[r2SCAN+U] monoclinic tungsten dioxide (0 1 1), O termination above O and W4O4: energy of occupied surface states above the valence band maximum = 0.25 eV, direction-averaged surface stress (tensile positive) = -2.5 N/m
[r2SCAN] SrAlB3O7 (1 1 0) (Cmme), half a plane of BO termination above O: energy of occupied surface states above the valence band maximum = 0.65 eV, E_CBM − ESS (lowest unoccupied surface state) = 0.27 eV, direction-averaged surface stress (tensile positive) = -0.7 N/m
[r2SCAN] Sr2InTaO6 (0 0 1) (C2/m), half a plane of In termination above O: energy of occupied surface states above the valence band maximum = 0.26 eV, E_CBM − ESS (lowest unoccupied surface state) = 2.40 eV, direction-averaged surface stress (tensile positive) = -1.0 N/m
[r2SCAN] TeO2 (C2), (100) surface, ending in O over Te: energy of occupied surface states above the valence band maximum = 0.23 eV, direction-averaged surface stress (tensile positive) = 0.7 N/m
[r2SCAN] Lu2WO6 (0 0 1) (P2/c), half a plane of Lu termination above 2 O: energy of occupied surface states above the valence band maximum = 0.40 eV, direction-averaged surface stress (tensile positive) = 1.3 N/m
[r2SCAN] NaLa2OsO6 (P21/c), (010) surface, ending in O over O and La: energy of occupied surface states above the valence band maximum = 0.20 eV, direction-averaged surface stress (tensile positive) = 0.1 N/m
[r2SCAN+U] Ni2FeO2(BO3) (Pbam), (1 1 1) face, FeO (out of FeO2B) termination above O, OB (out of FeO2B) and Ni2O4: energy of occupied surface states above the valence band maximum = 0.16 eV, E_CBM − ESS (lowest unoccupied surface state) = 0.79 eV, direction-averaged surface stress (tensile positive) = 0.5 N/m
[r2SCAN] silver titanate (Ag2TiO3) (C2/c), (3 1 -1) face, half a plane of O termination above half a plane of O and Ag: energy of occupied surface states above the valence band maximum = 0.10 eV, direction-averaged surface stress (tensile positive) = 0.4 N/m